formula  symmetry  system  method  remark  result
tetragonal Rh5VMg2B2  P4/mbm, no. 127  Ta_V, 1 in every 4 substituted  PET-OMat-S (machine-learned potential)  -  substitution energy -0.34 eV
cubic GaW3  Pm-3n, no. 223  Zn_Ga, 1 in every 8 substituted  DFT (PBEsol)  -  substitution energy 0.52 eV
monoclinic Sc6SbS4  P2_1/m, no. 11  Bi_Sb, 1 in every 4 substituted  SevenNet-0 (machine-learned potential)  -  substitution energy 0.50 eV
Ba2SrRuO6  R-3  F substituting for O, 1 in 18  DFT-LDA  not the ground state  density of states within about 0.4 eV of the Fermi level 0.425 states/eV per atom; spin polarisation near the Fermi level 51.84 %; net spin moment of the cell 6.386 μB; largest spin moment on one atom 1.397 μB
hexagonal Ti4C2SbP  P-6m2, no. 187  Sn_Sb, 1 in every 4 substituted  DFT (PBEsol)  -  substitution energy -0.27 eV
Zr10Si7  P-31m  -  DFT-LDA  -  density of states within about 0.4 eV of the Fermi level 0.622 states/eV per atom
monoclinic Ga4Al4As6BiSb  Pm, no. 6  -  AM05  doubtful: it includes the strain energy of another functional's geometry  energy of mixing from Ga2Al2As3Sb and Ga2Al2As3Bi in the R3m structure 1.031 meV/atom
tetragonal Ni4HfMg3  P4/mmm, no. 123  neutral H_i, 32 atoms per supercell, pure elements as reference  SevenNet-l3i5 (machine-learned potential)  -  defect formation energy -0.21 eV
MgYAl  P63/mmc  (10-10) surface, 17.4 Å film  r2SCAN meta-GGA  -  density of states within about 0.2 eV of the Fermi level 0.611 states/eV per atom
Sc2IrNi2Pt  C2/m  -  BLYP  doubtful: it includes the strain energy of another functional's geometry  energy of mixing from Sc2IrNi3 and Sc2IrPt3 in the R-3m structure -56.69 meV/atom
monoclinic Cd6SSe3Te2  Pm, no. 6  Bi_Te (site 1 of 2), 1 in every 8 substituted  DFT (PBEsol)  doubtful  net spin moment of the cell 0.248 μB; largest spin moment on one atom 0.054 μB
triclinic SnTiSe4  P-1, no. 2  Hf_Sn, 1 in every 4 substituted  optB86b-vdW  doubtful: the cells may differ in a second way, such as a distortion that only some of them made, so their differences needn't come from the stated change  density of states within about 0.4 eV of the Fermi level 0.324 states/eV per atom